DFT results

Calculations on Zr2N2S [P-3m1] with r2SCAN yield a bulk modulus of 169 GPa.

With PET-OMat-S (machine-learned potential), we obtain for ordered In0.2Al0.8P [R3m] a bulk modulus of 77 GPa.

Calculations on BaSrCu4O4 [I-4m2] with PBEsol yield a bulk modulus of 80 GPa.

With SevenNet-l3i5 (machine-learned potential), we obtain for Rb2AuCl [R-3m] a bulk modulus of 13 GPa.